DFT results

transition-state theory on optB88-vdW//r2SCAN+rVV10 (no better than guessing on published processes) predicts that the initial uptake of AlCl3 after the inhibitor aniline (100 Pa; a layer with a one-molecule gap in each cell wherever it stays) on clean W(110) compared with amorphous SiO₂ with an OH density of 4.1 nm⁻² (at 10 Pa precursor) (remark: r2SCAN+rVV10 missed its lab check on sticking probabilities; first steps on ideal surfaces, not a film's selectivity; one patch of a glass that a learned potential made; the reference surface relaxed to a lower form; the slab has a lower form; this approach missed its lab check on selectivity; uptake on SiO2 may be too high; uptake on W(110) may be too high) has a log10 of the relative uptake rate on W(110) versus SiO₂ at 150 °C of 0.0, a log10 of the relative uptake rate on W(110) versus SiO₂ at 250 °C of 0.0 and a log10 of the relative uptake rate on W(110) versus SiO₂ at 350 °C of 0.0.